| formula | space group | method | result |
|---|---|---|---|
| La2Pt4Si3Sb | P-4m2 | r²SCAN | interband ε2 (3 eV) 8.8; interband ε2 (5 eV) 8.6 |
| Y6PdSe3S2 | C2/m | r²SCAN | interband ε2 (3 eV) 3.8; interband ε2 (5 eV) 5.8 |
| LiPuN2 | I4_1/amd | r²SCAN | interband ε2 (0.5 eV) 26; interband ε2 (0.75 eV) 9.2; interband ε2 (1 eV) 11; interband ε2 (1.25 eV) 6.9; interband ε2 (1.5 eV) 5.9; interband ε2 (2 eV) 4.6 |
| FeCu3 | P4/mmm | r²SCAN | interband ε2 (3 eV) 10; interband ε2 (5 eV) 5.7 |
| NiPTe | Pmn2_1 | r²SCAN | interband ε2 (0.5 eV) 42; interband ε2 (0.75 eV) 27; interband ε2 (1 eV) 27; interband ε2 (1.25 eV) 22; interband ε2 (1.5 eV) 24; interband ε2 (2 eV) 25 |
| GdP | Fm-3m | r²SCAN | interband ε2 (3 eV) 8.0; interband ε2 (5 eV) 8.3 |
| Fe2PtAu | P4/mmm | r²SCAN | interband ε2 (0.5 eV) 33; interband ε2 (0.75 eV) 32; interband ε2 (1 eV) 26; interband ε2 (1.25 eV) 24; interband ε2 (1.5 eV) 25; interband ε2 (2 eV) 21 |
| La4In2O | I4/mmm | r²SCAN | interband ε2 (0.5 eV) 46; interband ε2 (0.75 eV) 46; interband ε2 (1 eV) 26; interband ε2 (1.25 eV) 23; interband ε2 (1.5 eV) 19; interband ε2 (2 eV) 15 |
| La3Au2Ga9 | Immm | r²SCAN | interband ε2 (3 eV) 16; interband ε2 (5 eV) 7.3 |
| Ba2GaBiP | P21/m | r2SCAN+rVV10 | interband ε2 (3 eV) 9.0; interband ε2 (5 eV) 7.3 |
| V2CoPd | P4/mmm | r²SCAN | interband ε2 (3 eV) 23; interband ε2 (5 eV) 9.0 |
| NiTiSnSe3 | P2_1/m | r2SCAN+rVV10 | interband ε2 (0.5 eV) 10; interband ε2 (0.75 eV) 8.6; interband ε2 (1 eV) 22; interband ε2 (1.25 eV) 22; interband ε2 (1.5 eV) 16; interband ε2 (2 eV) 12 |
| Sc5TiPd6 | Immm | r²SCAN | interband ε2 (0.5 eV) 40; interband ε2 (0.75 eV) 19; interband ε2 (1 eV) 21; interband ε2 (1.25 eV) 16; interband ε2 (1.5 eV) 11; interband ε2 (2 eV) 5.8 |
| Th2ScB6C3 | P6/mmm | r²SCAN | interband ε2 (0.5 eV) 30; interband ε2 (0.75 eV) 28; interband ε2 (1 eV) 25; interband ε2 (1.25 eV) 19; interband ε2 (1.5 eV) 14; interband ε2 (2 eV) 11 |
| WMoBeB | Amm2 | r²SCAN | interband ε2 (0.5 eV) 48; interband ε2 (0.75 eV) 40; interband ε2 (1 eV) 28; interband ε2 (1.25 eV) 23; interband ε2 (1.5 eV) 22; interband ε2 (2 eV) 17 |
| NiPdNbTe3 | P2_1/m | r2SCAN+rVV10 | interband ε2 (3 eV) 12; interband ε2 (5 eV) 8.1 |
| BaPdSn3 | I4mm | r²SCAN | interband ε2 (3 eV) 14; interband ε2 (5 eV) 6.0 |
| Mg7Ag | I4/mmm | r²SCAN | interband ε2 (0.5 eV) 50; interband ε2 (0.75 eV) 72; interband ε2 (1 eV) 62; interband ε2 (1.25 eV) 31; interband ε2 (1.5 eV) 19; interband ε2 (2 eV) 8.0 |
| SrAu4Al8Si | P4mm | r²SCAN | interband ε2 (3 eV) 18; interband ε2 (5 eV) 7.1 |
| CaSc5Pd6 | Cmmm | r²SCAN | interband ε2 (3 eV) 4.4; interband ε2 (5 eV) 12 |
| Ca2Ni3Ge2 | C2/m | r²SCAN | interband ε2 (3 eV) 8.9; interband ε2 (5 eV) 5.9 |
| ZrTiV4 | I-4m2 | r²SCAN | interband ε2 (3 eV) 18; interband ε2 (5 eV) 9.6 |
| TiPd6Al5 | Immm | r²SCAN | interband ε2 (3 eV) 6.0; interband ε2 (5 eV) 7.5 |
| Sc4NiPd | F-43m | r²SCAN | interband ε2 (0.5 eV) 55; interband ε2 (0.75 eV) 35; interband ε2 (1 eV) 34; interband ε2 (1.25 eV) 36; interband ε2 (1.5 eV) 27; interband ε2 (2 eV) 22 |